Formula; Symmetry; Theory; Remark; net magnetic moment μ [μB/atom]
Al2Be3C3; P6_3/mmc; r2SCAN+rVV10; -; 0.00
W6Hf3Si10O35; C2; r2SCAN+U; the magnetic order is undecided; 0.11
NaSiBO4; P63; r²SCAN; -; 0.00
Ni4CuSe5; R3m; r2SCAN+rVV10; the magnetic order is undecided; 0.00